With GAM, we obtain for Cu3AsS4 [I-42m] a density of states within about 0.4 eV of the Fermi level of 0.191 states/eV per atom. With PBEsol, we obtain for the point defect Co_Pt (next to 6 Zn) in Zn5Pt5La2 [Pmmm, #47] (substitution level 1/10) a density of states within about 0.4 eV of the Fermi level of 0.529 states/eV per atom. With LDA, we obtain for NiRu2V [P4/mmm, #123] a density of states within about 0.4 eV of the Fermi level of 0.850 states/eV per atom. Calculations on a PtGe2(110) slab [Pnnm, #58] (12.7 Å slab) with PBEsol yield a density of states within about 0.4 eV of the Fermi level of 0.346 states/eV per atom. With MS-B86bl, we obtain for the point defect Zn_Al in Al2PdFe [P4/mmm, #123] (substitution level 1/16) (remark: doubtful: the average over energy may be far from the value at the Fermi level itself, and can even change the other way) a density of states within about 0.4 eV of the Fermi level of 0.341 states/eV per atom. Calculations on Al27Cu2Ni16 [C2/m] (close pair) with mBEEF yield a density of states within about 0.4 eV of the Fermi level of 0.249 states/eV per atom. Calculations on the neutral point defect V_Ru in Al2CuPt2Ru [P-4m2, #115] (supercell of 24 atoms) with r2SCAN yield a density of states within about 0.4 eV of the Fermi level of 0.672 states/eV per atom. With LDA, we obtain for the point defect Ti_Mn in Cu3Au-type Pt3Mn (substitution level 1/8) (remark: doubtful) a density of states within about 0.4 eV of the Fermi level of 0.786 states/eV per atom. Calculations on ordered Sn0.5Ge0.125Si0.375 [P1, #1] with r2SCAN yield a density of states within about 0.4 eV of the Fermi level of 0.063 states/eV per atom. Calculations on the neutral point defect V_Te (site 2 of 2) in NiPdCo2Te6 [R3, #146] (supercell of 30 atoms) with SG4 yield a density of states within about 0.4 eV of the Fermi level of 0.721 states/eV per atom. Calculations on the neutral point defect La_i in YLa3Ba4Te8 [R-3m, #166] (supercell of 32 atoms) with r2SCAN yield a density of states within about 0.4 eV of the Fermi level of 0.548 states/eV per atom. Calculations on the point defect C_N in Al4NPAs2 [Pmm2, #25] (substitution level 1/4) with PBEsol yield a density of states within about 0.4 eV of the Fermi level of 0.165 states/eV per atom. Calculations on Ba2UCoS6 [Fm-3m] with HSE06 yield a density of states within about 0.4 eV of the Fermi level of 0.009 states/eV per atom and a largest spin moment on one atom of 1.064 μB. Calculations on the point defect Mg_Ca in RhCaGe3 [I4mm, #107] (substitution level 1/5) with optB88-vdW yield a density of states within about 0.4 eV of the Fermi level of 0.375 states/eV per atom. Calculations on a neutral Ge-on-Pd antisite in Ca3PdGa3Ge2 [P31m] (54-atom cell) with r2SCAN+D3(BJ)-ATM yield a density of states within about 0.4 eV of the Fermi level of 0.240 states/eV per atom. With r2SCAN+SOC, we obtain for the point defect Te_As (site 2 of 2) in In8N3As5 [I-4m2, #119] (substitution level 1/10) a density of states within about 0.4 eV of the Fermi level of 0.096 states/eV per atom.